Computed values

Crystal & System & Method & Remark & Result \\
\hline
Ta(NH$_{2}$)Cl$_{3}$_ads → Ta(HCl)(NH)Cl$_{2}$_ads on TaN(10$\bar{1}$1) (ε phase, N surface termination) & - & rev-vdW-DF2 & this method missed its lab check & reaction barrier measured from the adsorbed reactant 1.86 eV \\
gas-phase reaction MoOF4 + Si(CH3)(OSiH3)3 → Mo(OSi(OSiH3)3)(CH3)F4 & second reactant: a molecular model of a methyl; surface modeled: a low-k organosilicate & r2SCAN-D4//ωB97X-D3(BJ) & not checked against measurements & enthalpy barrier at 298 K with respect to the free reactants on the singlet potential energy surface 187.4 kJ/mol \\
TiN(111) covered by 2/3 ML O + 1/3 ML OH, both on the N sites that continue the bulk lattice & surface O atom (bonded to 3 Ti; accepting an H bond from N; 0.1 Å below the adsorbate-free surface's top heavy atom) beside intact adsorbed NMe3, θ = 1.08 nm⁻² & r2SCAN on r2SCAN+rVV10 geometries & an idealized termination & net Bader charge of the oxygen atom in the ground state -1.29 e \\
an extra Cu atom in amorphous MgSiO3 & charge +2, Fermi level at mid-gap, mean over cells' lowest sites & DD-PBE0 on r2SCAN geometries & not checked against measurements; a learned potential made the glass; the glass settled further in some cells & solution energy referenced to the isolated Cu atom -1.73 eV \\